Compound, Space group, Case, Functional, Remark, Result, observed
tetragonal Al2Ru2LaB, P4/mmm, "neutral ruthenium-on-aluminum antisite, supercell size: 24 atoms", DFT-PBE, -, "near-Fermi-level density of states (DOS, window half-width ≈ 0.4 eV) 0.561 states/eV per atom", -
SnO2, -, "(100) film, about 7 Å thick, with S for the outermost O", r2SCAN+rVV10, -, calculated E_gap 0.6 eV, -
orthorhombic Al5P2As2Sb, Imm2, "(010) face, 6.0 Å thin film", LAK, -, electron affinity 4.9 eV, -
w-BN, P63mc, "(10-10) surface, 4.4 Å film", DFT-PBE, -, calculated E_gap 4.6 eV, "bulk BN (hexagonal, P63/mmc): band gap 6.0 eV"
rhombohedral GaInO3, R3m, -, DFT (LDA), -, calculated E_gap 1.0 eV, "GaInO3 (β-Ga2O3 type, C2/m): band gap 3.3 eV (approximate)"
rhombohedral CoPtOSe, R3m, "(11-20) face, 7.7 Å thin film", DFT-PBE, -, "near-Fermi-level density of states (DOS, window half-width ≈ 0.2 eV) 0.718 states/eV per atom", -
wurtzite ZnS, P63mc, "(10-10) face, 13.1 Å thin film", DFT (LDA), -, ionization potential (IP) 5.9 eV, ZnS (phase not stated): ionisation energy 7.5 eV (photothreshold)
rhombohedral Ca2NCl, R-3m, "(11-20) face, 5.4 Å thin film", HSE06@PBE, -, calculated E_gap 1.5 eV, -
monoclinic WNbTaSe4S2, Cm, "2D slab, 1L", PBE+D3(BJ), -, mean nearest-neighbour (NN) spacing 2.492 Å; geometric thickness (center to center of the outermost atoms) 3.519 Å; unit-cell parameter a 3.344 Å; b 17.36 Å, -
trigonal Al4N3P, P3m1, -, PBE+D3(BJ), -, "near-Fermi-level density of states (DOS, window half-width ≈ 0.4 eV) 0.069 states/eV per atom", -
rhombohedral GeBi2Te4, R3m, "2D slab, 1L", DFT-r2SCAN, doubtful, electron affinity 4.1 eV, -
BaRh2AsP, I4mm, "(100) surface, 5.9 Å film", PET-MAD-S 1.6 (machine-learned potential), -, E_surf 1.1 J/m2, -
orthorhombic WNb, Cmmm, "(010) face, 4.6 Å thin film", PET-MAD-S 1.6 (machine-learned potential), -, E_surf 2.8 J/m2, -
rocksalt ThN, -, "(001) face, 5.1 Å thin film", DFT-PBEsol, -, E_surf 1.4 J/m2, -
trigonal MoTiS2Se2, P3m1, "neutral native molybdenum interstitial, 24-site supercell, all Δμ = 0 relative to the elemental phases", DFT-r2SCAN, doubtful: it includes the strain energy of another functional's geometry, formation enthalpy -0.8 eV, -
cubic InLi3, Fm-3m, -, RPBE, -, calculated E_gap 0.0 eV, -